Simulation summary

diamond cubic Si, boron-carbon pair (B_Si–C_i), global-minimum configuration found for each charge state
functional: DFT-HSE06
Fermi level above EV at which the stable charge state changes between 0 and -1, for a hydrostatic volume change of -1.5%: 1.090 eV
Fermi level above EV at which the stable charge state changes between 0 and -1, for a hydrostatic volume change of +1.5%: 1.124 eV
defect level E(0/-1) − Ev in the most stable orientation, uniaxially stressed along [110] to -1% strain: 1.012 eV